Simulation summary

excess bromine atom in a-TaN, in one cell, at the highest saddle of the easiest endless path, with nearby atoms Ta 2.44, Ta 2.52, Ta 2.57, N 2.63, N 2.63, N 2.67, N 2.73, N 2.74, Ta 2.93, Ta 3.04 Å away, without zero-point energy / RPBE on rescaled r2SCAN geometries (remark: not checked against measurements; a site's energy may be too low, if the glass itself settled; a most stable site has a host atom moved to another place, and a lower one may have been missed; for H in metallic glasses such barriers are mostly above the measured ones; a learned potential made the glass) / activation energy for diffusion 4.98 eV
an extra Ar atom in amorphous Ti37Al27C36, in one cell, at the highest saddle of the easiest endless path, with nearby atoms Ti 2.30, C 2.48, Al 2.56, Ti 2.63 Å away, without zero-point energy / r2SCAN meta-GGA (remark: not checked against measurements; a site's energy may be too low, if the glass itself settled; a saddle's energy may be too low, if the glass itself settled; a most stable site has a host atom moved to another place, and a lower one may have been missed; an unconverged hop may be higher; for H in metallic glasses such barriers are mostly above the measured ones; a learned potential made the glass) / activation energy for diffusion 3.32 eV
excess fluorine atom in a-TaN, averaged over cells, excluding ZPE / PBEsol on rescaled r2SCAN geometries (remark: not checked against measurements; a most stable site has a host atom moved to another place, and a lower one may have been missed; an unconverged hop may be higher; leaves out a cell with no converged saddle; for H in metallic glasses such barriers are mostly above the measured ones; a learned potential made the glass) / activation energy for diffusion 2.89 eV
excess oxygen atom in a-Ta50Si20N30, single model, transition state limiting the easiest long-range path, neighbours Si (1.75 Å), Ta (2.05 Å), Ta (2.19 Å), Ta (2.21 Å), ZPE not included / RPBE on rescaled r2SCAN geometries (remark: not checked against measurements; a most stable site has a host atom moved to another place, and a lower one may have been missed; for H in metallic glasses such barriers are mostly above the measured ones; a learned potential made the glass) / activation energy for diffusion 2.62 eV
excess bromine atom in a-Ti42Si8N50, in one cell, at the highest saddle of the easiest endless path, with nearby atoms Ti 2.33, Si 2.39, Ti 2.49, Ti 2.55, N 2.60, N 2.65, N 2.66 Å away, without zero-point energy / RPBE on rescaled r2SCAN geometries (remark: not checked against measurements; the glass itself settled at a site, which makes this unsure; a most stable site has a host atom moved to another place, and a lower one may have been missed; an unconverged hop may be higher; for H in metallic glasses such barriers are mostly above the measured ones; a learned potential made the glass) / activation energy for diffusion 4.40 eV
excess sulfur atom in a-WSi2, in one cell, at the highest saddle of the easiest endless path, with nearby atoms Si 2.11, Si 2.12, Si 2.34, W 2.72 Å away, without zero-point energy / r2SCAN meta-GGA (remark: not checked against measurements; a most stable site has a host atom moved to another place, and a lower one may have been missed; for H in metallic glasses such barriers are mostly above the measured ones; a learned potential made the glass) / activation energy for diffusion 3.57 eV
excess argon atom in a-Ti35Si22N43, averaged over cells, excluding ZPE / PBEsol on rescaled r2SCAN geometries (remark: not checked against measurements; a most stable site has a host atom moved to another place, and a lower one may have been missed; leaves out a cell with no converged saddle; for H in metallic glasses such barriers are mostly above the measured ones; a learned potential made the glass) / activation energy for diffusion 4.05 eV
excess sulfur atom in a-MoN, one supercell, saddle-point configuration of the least-barrier path connecting periodic images, distances to N 1.91 Å and to Mo 2.31, 2.33, 2.33, 2.61, 2.90 Å, classical (no ZPE) / RPBE on rescaled r2SCAN geometries (remark: not checked against measurements; a most stable site has a host atom moved to another place, and a lower one may have been missed; for H in metallic glasses such barriers are mostly above the measured ones; a learned potential made the glass) / activation energy for diffusion 3.19 eV